DFT results

intermetallic LiPdPb [P63/mmc]
functional: r2SCAN
DOS at the Fermi level: 0.33 per eV per atom

Ca4N4Se [Pnma]
functional: r2SCAN
DOS at the Fermi level: 0.37 per eV per atom

HfReSi2 (hafnium rhenium silicide) [Pbam]
functional: r2SCAN
DOS at the Fermi level: 0.48 per eV per atom

intermetallic BaMg9Al2 [I41/amd]
functional: r2SCAN
DOS at the Fermi level: 0.46 per eV per atom

intermetallic La2Co2Ag [Cmmm]
functional: r2SCAN
DOS at the Fermi level: 0.54 per eV per atom

VCrSi4 (vanadium chromium silicide) [C2/m]
functional: r2SCAN
DOS at the Fermi level: 0.40 per eV per atom

MgNb2C (magnesium niobium carbide) [P63/mmc]
functional: r2SCAN
DOS at the Fermi level: 0.33 per eV per atom

RhGe4 (rhodium germanide) [P3121]
functional: r2SCAN
DOS at the Fermi level: 0.29 per eV per atom

NbV2Se6 (niobium vanadium selenide) [C2/m]
functional: r2SCAN+rVV10
DOS at the Fermi level: 0.50 per eV per atom

Ag3Te2S [Cmcm]
functional: r2SCAN+rVV10
DOS at the Fermi level: 0.29 per eV per atom

ScMn3Ge2 [P63/mmc]
functional: r2SCAN
DOS at the Fermi level: 0.58 per eV per atom

intermetallic Y2InSn [Amm2]
functional: r2SCAN
DOS at the Fermi level: 0.67 per eV per atom

Zr4Mo2Sn3C3 (zirconium molybdenum tin carbide) [C2/c]
functional: r2SCAN
DOS at the Fermi level: 0.52 per eV per atom

Ca2PaH8 (calcium protactinium hydride) [Immm]
functional: r2SCAN
DOS at the Fermi level: 0.14 per eV per atom

Sc3AuN [Pm-3m]
functional: r2SCAN
DOS at the Fermi level: 1.21 per eV per atom

intermetallic Ba4InBi8 [Pmm2]
functional: r2SCAN+rVV10
DOS at the Fermi level: 0.36 per eV per atom

LaPd4B [P6/mmm]
functional: r2SCAN
DOS at the Fermi level: 0.30 per eV per atom

intermetallic La2Pd5Ga5 [Pmmm]
functional: r2SCAN
DOS at the Fermi level: 0.52 per eV per atom

intermetallic Y2Ni4Ga3Sn [P-4m2]
functional: r2SCAN
DOS at the Fermi level: 0.60 per eV per atom

intermetallic Y4MgAuZn2 [R-3m]
functional: r2SCAN
DOS at the Fermi level: 0.67 per eV per atom

LaNi5In [P63/mmc]
functional: r2SCAN
DOS at the Fermi level: 0.80 per eV per atom

Zr3RhIrIn3 [P-6]
functional: r2SCAN
DOS at the Fermi level: 0.34 per eV per atom

NbV2Si (niobium vanadium silicide) [Cmcm]
functional: r2SCAN
DOS at the Fermi level: 0.57 per eV per atom

Ce2Np2S7 (cerium neptunium sulfide) [Imm2]
functional: r2SCAN
DOS at the Fermi level: 0.77 per eV per atom

intermetallic MnNiRuAl [F-43m]
functional: r2SCAN
DOS at the Fermi level: 0.25 per eV per atom

intermetallic CaPdAl3 [Pnma]
functional: r2SCAN
DOS at the Fermi level: 0.29 per eV per atom

AgPd2Te2 [C2/m]
functional: r2SCAN
DOS at the Fermi level: 0.70 per eV per atom

intermetallic ZrCuAu [I4mm]
functional: r2SCAN
DOS at the Fermi level: 0.33 per eV per atom

L10 PdPt
functional: r2SCAN
DOS at the Fermi level: 1.62 per eV per atom

Ag3Zn2Ga [Cmcm]
functional: r2SCAN
DOS at the Fermi level: 0.25 per eV per atom

B1 CdSe
functional: r2SCAN
DOS at the Fermi level: 0.039 per eV per atom

KTiS2 [R3m]
functional: r2SCAN
DOS at the Fermi level: 0.29 per eV per atom